Compound	Space group	Case	lab value	Method	Remark	Ionization energy [eV]
zinc-blende BP	-	(110) face, 19.2 Å thick	-	r²SCAN	-	5.7
MgPbSSe	P$\bar{6}$m2	(11$\bar{2}$0) face, 8.0 Å thick	-	LDA	-	5.3
AgCl	P4$_{2}$/mnm	(110) face, 17.5 Å thick	AgCl (Fm-3m): ionisation energy = 7.55 eV (UPS)	HISS	doubtful: the cells may differ in a second way, such as a distortion that only some of them made, so their differences needn't come from the stated change	7.8
TaMoReS6	-	sheet	-	r²SCAN	-	5.7
LaTeSe2O	P4/nmm, #129	(1 0 1) face, 7.9 Å thick layer	-	PBEsol	-	4.2
ScSiTe$_{3}$	P$\bar{3}$1m	two-dimensional structure, 2 monolayers	-	N12	-	5.0
In$_{2}$S$_{2}$Se	C2/c	(001) face, 11.9 Å thick	-	LDA	-	6.4
ZrSnSe$_{4}$	P2/c	two-dimensional structure, number of layers: 1	-	HSE06+D3	-	6.6
WSSe	Pnma	two-dimensional structure, number of layers: 1	-	HISS	-	5.9
LaVO$_{3}$	-	slab cut parallel to the (100) plane, thickness ~8 Å, Se replacing the outermost O atoms	-	HSE06	-	6.7
GeAsSe	-	$\mathrm{P_{As}}$ defect in a sheet, 1/12 substitution	-	LDA	-	4.7
lapieite (CuNiSbS$_{3}$)	-	(010) face, 11.1 Å thick	-	PBEsol	-	5.2
K$_{3}$Na$_{3}$Bi$_{2}$	P3m1	(11$\bar{2}$0) face, 14.1 Å thick	-	LDA	-	2.9
InP	-	slab cut parallel to the (100) plane, thickness ~14 Å, As replacing the outermost P atoms	-	PBEsol	-	5.0
InAl4P4As	R3m	(11-20) surface, 4.0 Å film	-	PBEsol	-	5.9
Pb$_{2}$CdSeTe$_{2}$	C2/m	(110) face, 8.3 Å thick	-	HSE06	-	5.1
Cd$_{2}$GeSe$_{4}$	I$\bar{4}$2m	(101) face, 21.0 Å thick	-	r²SCAN	-	6.1
ZrSe2Br2	P-1	sheet, 2 layers	-	HSE06+D3	-	6.4
CaCoF$_{4}$	I4$_{1}$/a	(001) face, 8.2 Å thick	-	PBEsol	-	5.1
HgCaI2	R-3m, #166	(11-20) face, 15.4 Å thick layer	-	WC	-	4.5
Li$_{2}$TlAsI$_{6}$	-	slab cut parallel to the (11$\bar{2}$0) plane, about 11 Å thick, orientation given in the ordered crystal's axes, with bromine in place of the outermost iodine	-	r²SCAN	doubtful: a label or description may not fit the structure that was computed	6.3
Zr2TiS6	-	neutral Zr vacancy in a sheet, 27-atom cell	-	PBEsol	doubtful	6.4
CsGaBr$_{4}$	Pnma	(001) face, 10.0 Å thick	-	PBEsol	-	7.0
Al$_{2}$BPAs$_{2}$	P3m1	(11$\bar{2}$0) face, 5.6 Å thick	-	vdW-DF	-	4.7